- bare Ru(0001), band of the antisymmetric In-C stretch of CH3 bonded to In (one mode per cell) at the reacting site after the step InMe3 → InMe2* + Me*, 1.0 nm² cell: r2SCAN+rVV10 (remark: not checked against measurements; the product may have lower forms) infrared band strength per cell for out-of-plane polarisation 0.0 km/mol
- amorphous SiO<sub>2</sub> with a surface OH density of 4.1 nm⁻², band of the Si-O stretch of O bonded to Hf and Si (mixed with the bend of OH bonded to Si; 2 modes per cell) at the reacting site before the step O-H* + O-Hf(NEtMe)3* → (O)2Hf(NEtMe)2* + HNEtMe (earlier: Hf(NEtMe)4 binds at O-H and loses NEtMe as HNEtMe), simulation cell of 1.5 nm²: GGA-PBEsol (remark: not checked against measurements; one small patch, and a learned potential made the glass) infrared band strength per cell for out-of-plane polarisation 220 km/mol
- In vacancy close to the interface between HfO<sub>2</sub> and the In-terminated InAs(001) surface, 0.2 Å into the InAs from interface 2, the lower cation-terminated (001) face of InAs against HfO2, at a site bonded to 2 As + 3 O, Fermi level at the VBM of InAs, against tetragonal In: HISS (remark: one site in one model; includes a wider rearrangement of the stack; the defect moves or rebonds away from this site; not converged with the cell's size; a hybrid's energy for a metal is a doubtful reference; not checked against measurements) ΔH<sub>f</sub> (q = +1) 1.73 eV, ΔH<sub>f</sub> (q = -3) 4.90 eV
- monoclinic hafnium(IV) oxide (No. 14), N–Y defect pair (NO–YHf), charge -1, spin 1/2, on the O site with 4 Hf at a mean 2.20 Å, about C1 symmetry, nucleus: Y with 6 O at 2.14 to 2.32 Å and 1 N at 2.45 Å, part of the defect, 2.45 Å from the atom with the most spin: HSE (remark: this charge is never the stable one) net spin within the atom's Voronoi cell 0.034 electrons, spin-up minus spin-down s occupation in the atom's PAW sphere 0.003 electrons, l = 1 component of the spin population in the atom's PAW sphere 0.028 electrons, integrated d spin density inside the atomic PAW sphere 0.030 electrons, f-orbital spin population in the atom's PAW sphere 0.007 electrons
- substitutional N_Ge near the interface of GeO<sub>2</sub> with an Ge(001) substrate, Ge side of interface 1, d = 4.0 Å: TASK (remark: one site in one model; one charge is only metastable; the same calculation in HSE06 missed its lab check) thermodynamic transition level ε(+1/0) relative to the Ge valence band maximum -0.61 eV, thermodynamic transition level ε(0/-1) relative to the Ge valence band maximum -0.06 eV
- c-boron nitride, Si–vacancy defect pair (SiB–VN), charge -1, spin 1/2, about C1 symmetry, nucleus: N with 4 B at 1.55 to 1.58 Å, 1.55 Å from the atom with the most spin: r2SCAN on HSE06 geometries (remark: in a test radical the isotropic part was over 25% off the all-electron value) ¹⁴N isotropic hyperfine coupling constant 12.8 MHz, nitrogen-14 anisotropic hyperfine parameter (A∥ − a)/2 2.34 MHz
- clean amorphous Al<sub>2</sub>O<sub>3</sub> surface, ligand transfer O* + TiF4 → O-TiF3* + F*, which hands F to a top Al atom (originally bonded to 3 O), cell area 1.11 nm²: HSE06-D3(BJ)//r2SCAN+rVV10 (remark: not checked against measurements; a higher saddle may lie on the way; includes a rearrangement of the surface; one patch of a glass that a learned potential made) activation energy of the reverse reaction 0.62 eV
- the aqueous cleavage of the Si-C bond of Si(OH)3-CH3 (a cluster model of a low-k organosilicate) by acid hydrolysis with H3O⁺, 2 further explicit waters, etchant at 1 mol/L, dissociative path: PBE0-D3(BJ)/SMD//B3LYP-D4 (remark: this method missed its lab check; probably too high, as the hydronium must stay beside the bond) Gibbs energy change ΔG for forming the prereaction complex from the separated reactants at 25 °C 18.6 kJ mol⁻¹, Gibbs energy of the first transition state relative to the separated reactants (Si-C breaks and H transfer, 25 °C) 156.8 kJ/mol, Gibbs energy of the first intermediate relative to the separated reactants (with the bond broken and nothing in its place, 25 °C) 123.6 kJ/mol, G<sub>IM2</sub> − ΣG(isolated reactants) at 25 °C (bond-cleaved intermediate with the vacated site unoccupied) 133.1 kJ mol⁻¹, TS3 free energy relative to infinitely separated reactants (Si–O bond-forming step with 2 H transfers, T = 25 °C) 148.0 kJ mol⁻¹, Gibbs free energy of the product complex relative to the separated reactants at 25 °C -52.3 kJ mol⁻¹
- amorphous Mo45Si30N25, melt-quenched: r2SCAN on PBEsol geometries (remark: a learned potential made the glass) approx. PDOS_Mo(E<sub>F</sub>)/ΣPDOS(E<sub>F</sub>) 91 %, approx. PDOS_Si(E<sub>F</sub>)/ΣPDOS(E<sub>F</sub>) 4 %, approx. PDOS_N(E<sub>F</sub>)/ΣPDOS(E<sub>F</sub>) 5 %
- Si2N2O, recoiling Si atom, sinoite structure, axes c < b < a, bonded to 3 N and 1 O, 200-atom cell at 0 K, kicked along [0.4 -1 0.14], 32° from pointing at a bonded neighbour, on a line that passes 0.5 Å from the Si atom 3.0 Å ahead: r2SCAN molecular dynamics (remark: this method missed its lab check in oxides; from the kinematics of one head-on collision with a free atom) kinematic threshold energy E<sub>th</sub> of incident H ions for any lasting lattice damage 402 eV, kinematic threshold energy E<sub>th</sub> of incident He ions for any lasting lattice damage 123 eV, kinematic threshold energy E<sub>th</sub> of incident B ions for any lasting lattice damage 67.0 eV, kinematic threshold energy E<sub>th</sub> of incident F ions for any lasting lattice damage 55.9 eV, kinematic threshold energy E<sub>th</sub> of incident Ar ions for any lasting lattice damage 55.5 eV, kinematic threshold energy E<sub>th</sub> of incident As ions for any lasting lattice damage 67.8 eV
- boron monoarsenide (BAs) (No. 216), Cd on B's site at the B core of the 30° Shockley partial, Burgers vector 1/6⟨112⟩, line along ⟨110⟩, glide plane (111), core structure: glide set, with its core atoms paired along the line, one defect per 13.5 Å of line: HSE06 on r2SCAN geometries (remark: the same calculation in r2SCAN missed its lab check in Si; includes the potential of a charged line, which depends on the cell) E<sub>b</sub> to the dislocation (E<sub>b</sub> > 0 attractive), E<sub>F</sub> − E<sub>VBM</sub> = 0.12 eV 1.62 eV, E<sub>b</sub> to the dislocation (E<sub>b</sub> > 0 attractive), E<sub>F</sub> − E<sub>VBM</sub> = 1.16 eV 1.03 eV
- an NbOI2-type monolayer of NbOI2, at +1% biaxial strain, uniform polarization reversal at fixed lattice: HSE06 on r2SCAN+rVV10 geometries (remark: not checked against measurements; not at this method's own saddle) switching barrier 66.19 meV per 8-atom cell
- amorphous SiBCN with 8 at.% H (Si<sub>28</sub>B<sub>24</sub>N<sub>54</sub>C<sub>8</sub>H<sub>10</sub> model), reaction Si-N + CH3OH → Si-OCH3 + H-N of one molecule with one Si-N bond, bond selected as typical, Si–N distance 1.79 Å, first shell of 4 N for the attacked Si and 3 Si for the leaving N, Si–N–Si angles involving the bond 114°, 132°: PBE0-D3(BJ) on r2SCAN+rVV10 geometries (remark: barely checked against measurements; the glass is a bond-switching model; other bonds change too; this glass's gap and easiest reactions may be those of defects; probably about 0.2 eV too low, to judge by coupled cluster on molecules; the attacked bond doesn't fully break) barrier height ΔE‡ relative to the infinitely separated molecule and glass 2.72 eV, barrier height from the molecule's lowest-energy configuration adjacent to the bond 3.39 eV
- wurtzite AlN (P63mc), C on N's site next to C on N's site, charge +4, Cs symmetry, local vibrational mode: the only one, mainly a stretch of C-C: r²SCAN ν<sub>harm</sub> 1831 cm⁻¹, harmonic wavenumber for ¹²C → ¹³C isotopic substitution at both C sites of the defect 1759 cm⁻¹
- amorphous InGaZnO4 with 6.9 OH per nm², band of the bend of OH bonded to Ga and In (mixed with the antisymmetric W-F stretch of F bonded to W; the 4th highest in wavenumber of 4 such; one mode per cell) at the reacting site before the step O-H* + O-WF5* → (O)2WF4* + HF (earlier: WF6 binds at O-H and loses F as HF), 1.2 nm² cell: r2SCAN+rVV10 (remark: such values missed their lab check in r2SCAN+rVV10; one small patch, and a learned potential made the glass) ν̃_harm 482 cm⁻¹
- boron interstitial in amorphous Ni<sub>50</sub>Zr<sub>50</sub>, relaxation started from the biggest holes in the network, averaged over sites: r²SCAN (remark: this method missed its lab check; a learned potential made the glass; single hops understate the barrier to diffusion) E<sub>m</sub> of the easiest single hop 0.88 eV
- Pt(111)/a-HfO<sub>2</sub>/Pt(111), Pt atom (bonded to 9 Pt at 2.77 to 3.06 Å and 2 Hf at 2.88 to 3.15 Å; 2.9 Å from the defect's centre; 0.3 Å outside the electrode's outer plane) at H on O's site (1.9 Å into the amorphous HfO2 from the electrode's outer plane) in a stack: PBEsol ΔSCF on r2SCAN geometries (remark: atoms' shifts narrowly missed their lab check; one small model of the interface; the stack has a lower, rebuilt form; includes a wider rearrangement of the stack; atoms move off their sites) defect-induced shift in the Pt 4f binding energy of the same atom -0.23 eV, initial-state component of the Pt 4f CLS vs. the same atom in the defect-free cell -0.45 eV, contribution of final-state screening to the platinum 4f XPS shift compared with the same atom without the defect 0.22 eV
- freestanding (110)-oriented film of GeO<sub>2</sub> in the α-PbO<sub>2</sub> structure (Pbcn, 4 cation layers thick), orientation given for a 4.3 × 5.3 × 4.8 Å bulk cell, each surface carrying 2 adsorbed H<sub>2</sub>O per 33 Å²: r2SCAN+rVV10 (remark: not checked against measurements) effective coordination number in cation layer 1 from the surface, averaged over both faces 5.9, effective coordination number in cation layer 2 from the surface, averaged over both faces 6.0
- antipolar o-ZrO<sub>2</sub> (Pbca) with 6.25% of cation sites occupied by Ba and 6.25% by W, zero external stress, random alloy modelled by one Zr<sub>28</sub>Ba<sub>2</sub>W<sub>2</sub>O<sub>64</sub> SQS: r²SCAN (remark: not checked against measurements) smallest pseudocubic lattice constant 5.101 Å, intermediate pseudo-cubic cell parameter 5.148 Å, longest edge of the pseudocubic cell 5.290 Å
- zinc-blende GaSb (F-43m), Ta on Ga's site, neutral, 2 unpaired electrons: PBEsol (partly with r2SCAN force constants) + T-matrix (remark: not checked against measurements; leaves out scattering by the defect's spin or reorientation; the host's gap nearly or wholly closes in this functional; sensitive to a small gap between the defect's levels) lowest resonance frequency in phonon scattering from the phase shifts, including broad resonances 1.4 THz
- thermal ALD of W on W(110) from WH2Cp2, then H2O, doses: 10 Pa for 2 s then 100 Pa for 10 s, with 5 s purges: a mean-field microkinetic model on r2SCAN+rVV10//rev-vdW-DF2 (worse than guessing on published processes) (remark: this model missed its lab check; the precursor already loosens a ligand as it lands; the model has no sink for the precursor's carbon, so any that stays limits growth; saturation is unsure, as dense layers rebuild the surface; no growth of W, with solid WC favoured; that may be false, as this functional puts deposition too far uphill) net W atom uptake per ALD cycle at 400 °C 0.022 atoms/nm²
- BiSbTe<sub>3</sub> (No. 10), Ru in an interstitial position (Ru<sub>i</sub>), alloy with ordered site occupancies: HSE closest ruthenium–tellurium distance, charge state +2 2.70 Å, closest ruthenium–antimony distance, charge state +1 2.72 Å, closest ruthenium–antimony distance, charge state 0 2.62 Å, closest ruthenium–antimony distance, charge state -2 2.46 Å
- AlMe2(OiPr) adsorbed on fluorinated rutile TiO2(110), with 5.2 terminal F and 5.2 bridging F per nm², coverage 0.87 per nm², reacted: split into AlC3H7O (on F and O) and C2H6 (unbound), 2 Al-C bonds opened and 1 C-C bond formed: RPBE-D3//r2SCAN+rVV10 (remark: not checked against measurements; electrons probably enter the slab's conduction band, so it's sensitive to the cell and method; depends on the slab's thickness; counts from the monomer, though the vapour can be largely dimers; the surface is metastable, as it has a lower form; other products may be lower) E<sub>ads</sub> for reactive adsorption from the gas phase (negative if exothermic) -4.27 eV
- amorphous indium gallium zinc oxide with an atomic ratio of In:Ga:Zn = 1:2:1, O atom (bonded to 3 Ga; 2.51 Å from the defect) at an O vacancy with one H 3.3 Å away (charge -1; as H on metal; the missing O was bonded to 2 Ga and 1 Zn; the metals nearest to the vacant site are In at 1.5 Å, Ga at 1.8 Å, Zn at 2.1 Å, In at 3.2 Å and Ga at 3.3 Å): LAK on r2SCAN geometries (remark: such values missed their lab check; a learned potential made the glass; metals trap two of the electrons, and in HSE06 such forms are almost never as stable as charge +1) C_Q(¹⁷O) 5.36 MHz
- antimonselite (diantimony triselenide), As dopant on a Se site (AsSe), Wyckoff position 4c, 5-fold coordinated by Sb, mean distance 3.00 Å, elemental reservoirs: HSE (remark: an unsure finite-size correction; not checked against measurements) charge-state +5 formation energy (E<sub>F</sub> at the VB maximum) -1.08 eV
- Σ5 (310)[001] symmetric tilt grain boundary in CsCl-type RuAl containing interstitial B, A = 0.84 nm² per solute: r²SCAN (remark: not checked against measurements) change in Griffith work of interfacial separation per solute atom (Rice-Wang, negative if embrittling), solute at the energetically preferred site on either fracture surface 0.07 eV, change in ideal work of separation per area, solute in its most stable free-surface site on either side 0.01 J/m^2
- reaction Co(tmeda)Cl2(g) + 1/2 Si2H6(g) → Co(s) + CH3N(CH3)CHCHN(CH3)CH3(g) + SiCl2(g) + 5/2 H2(g), tmeda: tetramethylethylenediamine: ωB97M(2) with measured sublimation enthalpies (remark: the same calculation in ωB97M-V missed its lab check) reaction enthalpy ΔH at T = 298 K 2.48 eV
- 4H-SiC (P63mc), Ge on Si's site next to a vacancy of C, on the hexagonal site of Si and the quasi-cubic site of C, net spin 1 μB at charge +1 and 0 μB at charge 0: HISS + one-dimensional multiphonon theory with HSE06 coupling (remark: a lower electronic state was found; from an extrapolated curve; other routes probably dominate; such values missed their lab check badly, and real capture can be far faster) direct MPE electron capture cross section at 300 K (initial charge +1) 7.1e-18 cm²
- amorphous In-Ga mixed oxide with a molar In-to-Ga ratio of 1:2, O atom (bonded to 1 In and 3 Ga; 2.59 Å from the defect) at interstitial H (charge -1; as H on metal; nearest metals Ga at 1.5 Å, Ga at 1.9 Å, Ga at 2.8 Å, In at 3.0 Å and Ga at 3.1 Å): LAK on r2SCAN geometries (remark: such values missed their lab check; a learned potential made the glass; usually not the lowest form at this charge) C_Q(¹⁷O) 1.79 MHz
- loss of Cl from Al(N(CH<sub>3</sub>)<sub>2</sub>)Cl* forming Al(N(CH<sub>3</sub>)<sub>2</sub>)* and Cl* over NiAl(100) (Al-terminated): rev-vdW-DF2 Al-Cl bond length in the transition state (breaking bond) 3.09 Å, magnitude of the imaginary frequency at the transition state in the rigid-slab approximation 53 cm⁻¹, zero-point energy contribution to the forward activation barrier -0.01 eV
- baddeleyite (zirconium(IV) oxide), Te dopant on an O site (TeO), charge +1, spin 1/2, on the O site with 3 Zr at a mean 2.09 Å, about C1 symmetry, nucleus: Zr with 6 O at 2.04 to 2.31 Å and 1 Te at 2.71 Å, 2.71 Å from the atom with the most spin: DD-PBE0 on HSE06 geometries (remark: this charge is never the stable one; the sign means little, as η is near 1) ⁹¹Zr nuclear quadrupole coupling constant (NQCC) 25.8 MHz
- O-doped 2H-WSe<sub>2</sub> (P63/mmc, 6.25% of Se sites substituted, 2.0×10²¹ cm⁻³), layered bulk crystal, periodic neutral dopants, pristine r2SCAN+rVV10 cell, no SOC: r2SCAN on r2SCAN+rVV10 geometries (remark: not checked against measurements) root-mean-square matrix element for electron scattering by dopants, multiplied by the cell volume, at wavevector transfer 1.10 Å⁻¹ and 0.03 eV from the band edge 28 eV Å³